Simulation summary

## HfSi3C4 in P3m1
PBE results
m_e*: 0.43 m₀

## Sr2ZrPbO6 in P4/mmm, #123
LDA results
m_e*: 0.32 m₀

## beta-SrCN2
PBE results
m_e*: 0.59 m₀

## B2PN, ultrathin sheet, uniaxial ε = -1.6% along the shortest lattice translation
PBE results
remark: doubtful: the differences between the cells may be largely numerical noise or rounding
m_e*: 0.56 m₀

## InAl2Sb3 in P3m1, #156
LDA results
m_e*: 0.15 m₀

## Al3Ta3N8 in P-6
PBE results
m_e*: 0.86 m₀

## W2S3Te in Pmn21
PBE+D3(BJ) results
remark: doubtful
m_e*: 0.53 m₀

## Ta2O5 in Pmmn, #59, under uniaxial strain of -1.5% in the [001] direction, other dimensions fixed
PBE results
m_e*: 0.42 m₀

## SnMgGe2N4 in Cm
vdW-DF results
m_e*: 0.59 m₀

## ordered In1.5Al0.5O3 in Cm, #8, in the Ga3AlO6 lattice
LDA results
m_e*: 0.21 m₀

## Nb2O5 in Pmm2, #25, ε_biax = +0.5% in the (010) plane
PBEsol results
m_e*: 0.57 m₀
expt.: unstrained Nb2O5 (phase not stated): electron mass = 3 m_e (density-of-states)

## high quartz (SiO2), [0001] axis strained uniaxially by -0.5%
PBE results
m_e*: 0.52 m₀
expt.: SiO2 (amorphous): electron mass = 0.5 m_e (film, tunnelling effective mass, thermally grown thin oxide, Fowler-Nordheim tunnelling)